Relaxed structures from a DFT study of interstitial Na at the Te core of the 30° Shockley partial in CdTe (F-43m)

They can include metastable forms and reference structures, such as a clean host or a free molecule. Learned potentials proposed many of the starting structures, and made any amorphous part.

The host after the guest has left (288 Cd and 288 Te atoms), relaxed in r2SCAN:
576
Lattice="24.8616 -22.7179 1.0841 23.4425 22.7179 -1.3517 0 0 18.5481" pbc="T T T"
Cd 17.1 11.757 -0.575
Cd 33.184 11.878 -0.646
Te 17.133 14.621 -0.563
Te 27.88 7.086 -0.463
Cd 22.483 7.99 -0.473
Cd 30.535 8.062 -0.529
Te 22.478 10.837 -0.502
Te 30.524 10.89 -0.542
Cd 25.154 11.793 -0.492
Te 25.183 14.634 -0.458
Cd 19.827 15.546 -0.476
Cd 27.86 15.606 -0.489
Cd 27.944 4.253 -0.376
Te 19.891 18.398 -0.387
Te 27.916 18.442 -0.4
Cd 22.587 19.361 -0.361
Cd 25.518 0.459 -0.154
Te 30.881 -0.506 -0.142
Cd 33.489 0.52 -0.14
Cd 23.029 -3.318 0.08
Cd 31.108 -3.345 0.1
Te 20.377 -4.276 0.183
Te 36.629 -4.203 0.193
Cd 20.447 -7.097 0.267
Cd 36.606 -7.089 0.304
Te 17.77 -8.022 0.432
Cd 39.34 -3.389 0.603
Cd 15.115 -3.273 0.595
Cd 12.441 -7.089 0.661
Te 15.153 -0.46 0.704
Te 9.754 -8.021 0.764
Te 12.456 -4.273 0.773
Cd 7.154 -3.29 0.893
Te 39.6 -0.51 0.917
Te 47.595 -0.512 0.867
Cd 44.949 0.456 0.927
Te 7.27 -0.453 1.032
Cd 4.619 0.493 1.107
Cd 12.564 0.578 1.08
Te 4.855 3.328 1.324
Cd 7.563 4.265 1.34
Cd 39.951 4.374 1.33
Te 12.971 3.369 1.437
Te 7.643 7.115 1.426
Te 39.927 7.174 1.423
Cd 10.345 8.028 1.528
Cd 37.238 0.758 1.556
Te 37.249 3.512 1.636
Te 15.716 7.069 1.642
Cd 34.532 8.132 1.636
Cd 13.07 11.794 1.614
Cd 15.732 4.215 1.657
Te 18.439 10.807 1.75
Te 34.533 10.942 1.663
Te 31.895 7.116 1.786
Cd 18.422 7.941 1.796
Te 26.5 10.856 1.827
Cd 21.119 11.752 1.818
Cd 29.169 11.826 1.781
Te 21.16 14.604 1.843
Te 29.19 14.657 1.823
Te 21.249 3.281 1.87
Cd 23.911 4.228 1.942
Cd 31.927 4.295 1.861
Te 23.842 7.067 1.856
Cd 26.51 8.019 1.853
Cd 23.842 15.564 1.865
Cd 26.592 19.388 1.928
Te 29.303 3.293 1.95
Te 23.906 18.408 1.952
Te 18.932 -0.501 2.142
Te 26.88 -0.496 2.175
Te 34.874 -0.5 2.19
Cd 21.557 0.471 2.239
Cd 29.521 0.469 2.16
Te 24.393 -4.266 2.401
Te 32.501 -4.259 2.434
Cd 27.054 -3.328 2.374
Te 21.713 -19.433 2.526
Cd 24.398 -18.455 2.452
Te 24.472 -15.621 2.542
Cd 27.156 -14.662 2.503
Te 27.18 -11.821 2.533
Cd 29.863 -10.884 2.533
Te 29.856 -8.035 2.494
Cd 24.461 -7.096 2.501
Cd 32.54 -7.12 2.539
Cd 35.191 -3.369 2.475
Cd 19.043 -3.299 2.519
Cd 19.176 -14.627 2.641
Te 35.236 -11.829 2.598
Cd 21.829 -10.869 2.594
Te 21.795 -8.047 2.581
Te 37.95 -8.047 2.638
Te 19.15 -11.812 2.698
Cd 40.651 -7.164 2.839
Cd 16.448 -7.113 2.792
Cd 13.775 -10.852 2.882
Te 16.42 -4.307 2.862
Te 40.707 -4.295 2.92
Te 13.767 -8.042 2.967
Cd 43.423 -3.379 3.018
Cd 8.421 -7.081 3.097
Cd 11.156 -3.3 3.117
Te 8.465 -4.258 3.192
Te 43.598 -0.529 3.235
Cd 16.379 0.291 3.222
Cd 40.989 0.506 3.243
Te 11.254 -0.477 3.337
Te 3.276 -0.487 3.41
Cd 8.622 0.491 3.366
Cd 0.626 0.468 3.462
Te 41.181 3.31 3.633
Te 8.903 3.324 3.653
Cd 11.639 4.207 3.812
Te 11.681 7.071 3.846
Cd 38.586 8.11 3.756
Te 17.05 3.113 3.907
Te 35.897 7.209 3.944
Te 14.403 10.82 3.94
Cd 35.851 4.415 3.969
Cd 14.395 7.94 4.004
Cd 33.175 11.866 3.992
Te 19.758 6.943 4.108
Cd 30.53 8.055 4.107
Te 22.456 10.793 4.135
Te 30.515 10.88 4.094
Cd 17.09 11.745 4.064
Cd 25.128 11.766 4.146
Te 17.128 14.609 4.075
Cd 27.844 15.59 4.148
Te 33.281 3.32 4.187
Cd 19.741 4.049 4.158
Te 27.875 7.081 4.17
Cd 22.421 7.935 4.167
Te 25.169 14.611 4.179
Cd 19.821 15.538 4.162
Te 27.904 18.425 4.235
Te 25.289 3.286 4.268
Cd 27.936 4.249 4.259
Te 19.887 18.392 4.251
Cd 22.583 19.357 4.277
Te 30.879 -0.506 4.493
Cd 25.526 0.457 4.485
Cd 33.487 0.516 4.497
Te 22.892 -0.491 4.551
Cd 28.398 -18.448 4.739
Te 28.427 -4.265 4.703
Cd 23.018 -3.319 4.711
Cd 31.1 -3.344 4.735
Te 25.705 -19.416 4.765
Te 28.485 -15.605 4.818
Cd 31.181 -14.669 4.838
Cd 25.832 -10.877 4.85
Te 25.811 -8.041 4.823
Cd 28.485 -7.107 4.804
Te 20.379 -4.274 4.84
Te 36.626 -4.209 4.83
Cd 20.427 -18.446 4.852
Cd 23.151 -14.661 4.866
Te 23.156 -11.83 4.909
Te 31.211 -11.817 4.853
Cd 33.907 -10.904 4.926
Te 33.916 -8.036 4.865
Cd 20.448 -7.083 4.902
Cd 36.601 -7.095 4.942
Te 20.469 -15.62 4.952
Cd 17.815 -10.894 5.038
Te 17.799 -8.086 5.079
Te 15.124 -11.8 5.185
Cd 39.338 -3.393 5.241
Cd 15.092 -3.285 5.2
Cd 12.427 -7.09 5.304
Te 9.744 -8.037 5.405
Te 12.431 -4.288 5.419
Cd 7.146 -3.313 5.528
Te 15.246 -0.548 5.55
Te 47.591 -0.515 5.506
Te 7.239 -0.478 5.643
Te 39.601 -0.514 5.555
Cd 44.946 0.456 5.565
Cd 4.606 0.496 5.738
Cd 12.596 0.269 5.774
Te 4.87 3.326 5.964
Cd 7.594 4.248 5.998
Cd 39.95 4.369 5.969
Te 12.974 3.173 6.088
Te 7.652 7.101 6.069
Te 39.926 7.169 6.062
Cd 37.238 0.753 6.194
Cd 10.374 7.961 6.202
Cd 13.064 11.785 6.246
Te 37.248 3.508 6.275
Cd 15.724 3.957 6.274
Te 15.73 6.893 6.293
Cd 34.528 8.121 6.273
Te 34.526 10.929 6.3
Te 31.89 7.111 6.422
Cd 18.388 7.9 6.409
Te 18.428 10.771 6.379
Cd 21.106 11.733 6.449
Cd 29.16 11.818 6.416
Te 21.216 3.215 6.494
Cd 31.924 4.291 6.498
Te 23.832 7.045 6.482
Cd 26.497 8.006 6.483
Te 26.492 10.844 6.461
Te 21.153 14.588 6.477
Te 29.181 14.647 6.458
Cd 23.834 15.556 6.499
Te 29.3 3.291 6.585
Cd 23.857 4.199 6.557
Te 23.903 18.401 6.588
Cd 26.59 19.383 6.563
Te 18.841 -0.527 6.665
Te 26.886 -0.497 6.817
Te 34.873 -0.502 6.827
Cd 29.525 0.467 6.8
Cd 21.43 0.352 6.883
Te 24.391 -4.265 7.04
Cd 27.051 -3.33 7.013
Cd 24.392 -18.456 7.088
Cd 27.15 -14.661 7.137
Te 29.851 -8.034 7.127
Cd 24.457 -7.093 7.142
Te 32.498 -4.257 7.067
Cd 35.188 -3.371 7.111
Te 21.708 -19.433 7.164
Te 24.466 -15.621 7.178
Te 35.243 -11.879 7.244
Te 27.172 -11.82 7.167
Cd 21.826 -10.869 7.233
Cd 29.856 -10.882 7.164
Te 21.793 -8.047 7.22
Cd 32.534 -7.117 7.167
Cd 19.034 -3.238 7.185
Cd 19.177 -14.639 7.287
Te 37.947 -8.057 7.273
Te 19.153 -11.826 7.355
Cd 16.453 -7.164 7.415
Cd 13.768 -10.865 7.516
Cd 40.648 -7.17 7.475
Te 16.445 -4.384 7.452
Te 13.76 -8.061 7.602
Te 40.705 -4.301 7.557
Cd 8.411 -7.082 7.731
Cd 43.42 -3.382 7.655
Cd 11.116 -3.19 7.721
Te 8.456 -4.266 7.829
Te 43.598 -0.532 7.874
Cd 8.682 0.409 7.931
Cd 40.989 0.505 7.881
Te 3.274 -0.491 8.047
Te 11.281 -0.454 8.129
Cd 0.626 0.465 8.099
Te 8.917 3.274 8.301
Te 41.18 3.309 8.272
Cd 38.586 8.107 8.394
Cd 11.697 4.003 8.472
Te 11.705 6.931 8.498
Cd 35.851 4.413 8.607
Te 35.897 7.208 8.583
Cd 14.385 7.905 8.582
Te 14.402 10.79 8.561
Cd 33.172 11.86 8.627
Te 17.163 3.155 8.652
Te 19.795 7.016 8.736
Cd 30.526 8.051 8.743
Te 30.512 10.877 8.729
Cd 17.086 11.729 8.688
Te 17.126 14.597 8.707
Te 33.28 3.32 8.824
Cd 19.806 4.152 8.772
Te 27.871 7.08 8.803
Cd 22.465 7.968 8.796
Te 22.471 10.819 8.769
Cd 25.144 11.782 8.781
Te 25.176 14.624 8.814
Cd 19.818 15.534 8.794
Cd 27.852 15.6 8.781
Te 25.278 3.289 8.887
Cd 27.928 4.247 8.89
Te 19.888 18.388 8.886
Te 27.909 18.435 8.873
Cd 22.584 19.355 8.912
Cd 17.521 0.251 9.001
Te 30.882 -0.505 9.134
Cd 25.535 0.466 9.123
Cd 33.49 0.516 9.135
Te 14.887 -0.609 9.224
Te 22.906 -0.507 9.172
Te 28.43 -4.266 9.34
Te 25.703 -19.419 9.399
Cd 28.395 -18.449 9.365
Cd 28.486 -7.107 9.441
Cd 23.038 -3.33 9.367
Cd 31.102 -3.343 9.372
Cd 20.425 -18.447 9.493
Te 28.479 -15.606 9.45
Cd 23.149 -14.662 9.504
Cd 31.172 -14.664 9.459
Te 23.155 -11.831 9.548
Te 31.207 -11.812 9.482
Cd 25.831 -10.879 9.488
Cd 33.901 -10.89 9.536
Te 25.812 -8.042 9.461
Te 33.913 -8.027 9.493
Cd 20.445 -7.105 9.546
Te 20.395 -4.291 9.471
Te 36.626 -4.208 9.465
Te 20.468 -15.622 9.601
Cd 36.602 -7.095 9.575
Cd 17.813 -10.896 9.691
Te 17.792 -8.088 9.736
Cd 15.092 -3.312 9.739
Te 15.122 -11.802 9.822
Cd 12.416 -7.083 9.926
Cd 39.337 -3.393 9.876
Te 9.738 -8.044 10.037
Te 12.41 -4.29 10.02
Te 47.595 -0.517 10.146
Cd 7.148 -3.287 10.151
Te 39.6 -0.514 10.193
Cd 44.949 0.453 10.203
Te 7.25 -0.454 10.268
Cd 4.612 0.492 10.371
Te 4.861 3.328 10.596
Cd 7.576 4.264 10.585
Cd 39.951 4.372 10.607
Te 7.646 7.116 10.69
Te 39.926 7.173 10.701
Cd 37.24 0.757 10.834
Te 13.107 3.15 10.847
Cd 10.362 7.999 10.75
Te 37.249 3.512 10.914
Cd 15.767 4.148 10.901
Te 15.757 7.019 10.934
Cd 34.531 8.128 10.91
Te 34.531 10.937 10.936
Cd 13.073 11.781 10.863
Cd 18.439 7.951 11.044
Te 18.443 10.814 11.018
Te 21.246 3.277 11.134
Cd 31.923 4.294 11.134
Te 23.848 7.062 11.122
Te 31.892 7.115 11.058
Cd 26.513 8.018 11.122
Te 26.502 10.856 11.098
Cd 21.124 11.758 11.084
Cd 29.17 11.827 11.053
Te 21.162 14.61 11.114
Te 29.187 14.658 11.094
Cd 23.845 15.568 11.136
Te 29.298 3.294 11.217
Cd 23.907 4.218 11.199
Te 23.911 18.412 11.226
Cd 26.597 19.392 11.199
Te 18.889 -0.517 11.437
Cd 29.529 0.471 11.439
Te 26.89 -0.496 11.455
Te 34.874 -0.498 11.467
Cd 13.687 0.309 11.493
Cd 21.517 0.451 11.451
Cd 24.393 -18.457 11.722
Te 24.404 -4.273 11.69
Te 32.5 -4.254 11.703
Cd 35.19 -3.367 11.746
Cd 27.063 -3.328 11.653
Te 21.71 -19.437 11.802
Te 24.468 -15.622 11.815
Cd 27.151 -14.661 11.771
Te 27.175 -11.82 11.803
Cd 29.857 -10.88 11.797
Te 29.853 -8.033 11.763
Cd 24.466 -7.103 11.784
Cd 32.535 -7.114 11.8
Cd 19.039 -3.321 11.775
Cd 19.176 -14.629 11.932
Te 35.241 -11.852 11.854
Cd 21.828 -10.874 11.875
Te 21.798 -8.051 11.864
Te 37.95 -8.059 11.903
Te 19.151 -11.815 12.011
Cd 16.439 -7.112 12.043
Cd 13.773 -10.856 12.15
Cd 40.65 -7.17 12.105
Te 16.403 -4.304 12.054
Te 13.761 -8.047 12.227
Te 40.706 -4.3 12.192
Cd 43.422 -3.382 12.29
Cd 8.416 -7.076 12.359
Cd 11.138 -3.28 12.351
Te 8.453 -4.254 12.459
Te 43.598 -0.532 12.51
Cd 40.99 0.507 12.517
Cd 8.576 0.556 12.56
Te 3.287 -0.484 12.691
Te 11.184 -0.467 12.658
Cd 0.634 0.465 12.738
Te 41.182 3.31 12.909
Te 8.934 3.366 12.913
Cd 11.694 4.243 13.022
Cd 38.589 8.121 13.032
Te 11.687 7.097 13.103
Cd 35.851 4.422 13.244
Te 35.9 7.217 13.22
Cd 14.399 7.965 13.237
Te 14.409 10.84 13.203
Te 17.204 3.302 13.296
Cd 17.098 11.758 13.33
Cd 33.181 11.874 13.263
Te 17.133 14.62 13.346
Cd 19.89 4.213 13.444
Te 19.815 7.062 13.386
Te 27.881 7.086 13.443
Cd 22.491 7.997 13.437
Cd 30.536 8.06 13.381
Te 22.483 10.843 13.408
Te 30.522 10.887 13.367
Cd 25.159 11.798 13.419
Cd 19.827 15.546 13.433
Cd 27.863 15.612 13.42
Te 25.294 3.291 13.535
Te 33.281 3.325 13.461
Cd 27.944 4.253 13.53
Te 25.186 14.638 13.453
Te 19.892 18.399 13.524
Te 27.922 18.448 13.51
Cd 22.589 19.36 13.55
Cd 17.565 0.509 13.694
Te 22.888 -0.492 13.781
Te 30.883 -0.502 13.773
Cd 25.531 0.465 13.756
Cd 33.491 0.521 13.774
Te 25.703 -19.417 14.035
Cd 28.392 -18.445 13.996
Te 28.436 -4.265 13.981
Cd 23.038 -3.32 13.996
Cd 31.108 -3.341 14.011
Te 14.957 -0.472 14.014
Cd 20.428 -18.448 14.13
Te 28.481 -15.603 14.085
Cd 23.154 -14.664 14.142
Cd 31.173 -14.658 14.087
Te 31.209 -11.808 14.116
Cd 25.839 -10.881 14.127
Te 25.82 -8.045 14.103
Te 33.916 -8.02 14.125
Cd 28.493 -7.108 14.08
Te 20.386 -4.279 14.1
Te 36.628 -4.203 14.099
Te 20.473 -15.622 14.238
Te 23.162 -11.833 14.187
Cd 33.901 -10.884 14.16
Cd 20.445 -7.101 14.18
Cd 36.605 -7.089 14.202
Cd 17.803 -10.843 14.33
Cd 15.053 -3.265 14.332
Te 17.771 -8.025 14.377
Te 15.125 -11.786 14.459
Cd 39.34 -3.391 14.511
Cd 12.431 -7.095 14.558
Te 9.746 -8.026 14.672
Te 12.418 -4.28 14.667
Cd 7.159 -3.275 14.784
Te 39.599 -0.511 14.827
Te 47.598 -0.512 14.783
Cd 44.951 0.453 14.839
Te 7.287 -0.436 14.917
Cd 4.631 0.493 15.013
Cd 12.482 0.489 15.046
Te 4.858 3.33 15.228
Cd 7.563 4.276 15.219
Cd 39.952 4.377 15.243
Te 7.636 7.126 15.329
Te 39.928 7.178 15.336
Te 12.988 3.295 15.387
Cd 10.332 8.049 15.403
Cd 37.24 0.761 15.469
Te 37.25 3.516 15.549
Cd 34.534 8.139 15.548
Cd 13.066 11.817 15.501
Cd 15.745 4.109 15.578
Te 15.73 6.999 15.574
Te 34.538 10.951 15.574
Te 31.897 7.121 15.697
Cd 18.412 7.95 15.691
Te 18.438 10.814 15.657
Te 26.509 10.862 15.737
Cd 21.121 11.757 15.725
Cd 29.178 11.832 15.691
Te 29.195 14.664 15.733
Te 21.266 3.285 15.794
Cd 23.93 4.229 15.849
Cd 31.927 4.3 15.772
Te 23.858 7.071 15.763
Cd 26.524 8.025 15.762
Te 21.163 14.61 15.753
Cd 23.846 15.57 15.775
Cd 26.599 19.393 15.837
Te 29.303 3.296 15.859
Te 23.913 18.414 15.863
Te 18.914 -0.523 16.002
Te 26.88 -0.494 16.09
Te 34.877 -0.498 16.103
Cd 21.547 0.46 16.095
Cd 29.522 0.472 16.075
Te 24.399 -4.265 16.319
Te 32.505 -4.255 16.342
Cd 27.062 -3.326 16.289
Te 21.713 -19.436 16.438
Cd 24.396 -18.457 16.361
Cd 27.156 -14.662 16.41
Te 27.182 -11.821 16.443
Cd 29.865 -10.882 16.438
Te 29.86 -8.034 16.402
Cd 24.466 -7.097 16.418
Cd 32.542 -7.115 16.439
Cd 35.195 -3.368 16.384
Cd 19.021 -3.342 16.414
Te 24.473 -15.622 16.453
Te 35.233 -11.811 16.495
Cd 21.833 -10.87 16.509
Te 21.798 -8.046 16.496
Te 37.95 -8.03 16.541
Cd 19.176 -14.62 16.561
Te 19.152 -11.804 16.629
Cd 40.655 -7.159 16.747
Cd 16.423 -7.015 16.689
Te 16.343 -4.192 16.706
Cd 13.781 -10.841 16.79
Te 40.708 -4.291 16.83
Te 13.77 -8.027 16.869
Cd 43.424 -3.377 16.928
Cd 8.423 -7.073 17.002
Cd 11.147 -3.319 17.02
Te 8.455 -4.245 17.1
Te 43.598 -0.527 17.147
Cd 40.988 0.508 17.152
Te 3.292 -0.482 17.324
Te 11.225 -0.487 17.334
Cd 8.592 0.513 17.26
Cd 0.638 0.467 17.373
Te 41.182 3.312 17.544
Te 8.888 3.343 17.551
Cd 11.603 4.27 17.658
Te 11.665 7.121 17.734
Cd 38.589 8.123 17.668
Te 14.401 10.866 17.834
Te 17.174 3.268 17.935
Cd 35.852 4.423 17.88
Te 35.901 7.218 17.856
Cd 14.374 8.002 17.855
Te 19.803 7.057 18.02
Te 33.282 3.324 18.098
Cd 19.85 4.209 18.079
Te 25.295 3.29 18.184
Cd 17.668 0.464 18.29
Te 22.87 -0.488 18.437
Cd 28.397 -18.445 18.638
Te 28.434 -4.266 18.615
Te 25.706 -19.416 18.673
Te 28.483 -15.604 18.727
Cd 31.174 -14.658 18.74
Te 25.82 -8.043 18.735
Cd 28.494 -7.109 18.717
Cd 20.428 -18.446 18.764
Cd 23.156 -14.662 18.778
Te 23.163 -11.831 18.821
Te 31.211 -11.808 18.761
Cd 25.84 -10.88 18.763
Cd 33.901 -10.878 18.818
Te 33.916 -8.016 18.771
Te 20.474 -15.62 18.865
Cd 17.803 -10.84 18.947
Te 15.125 -11.784 19.096
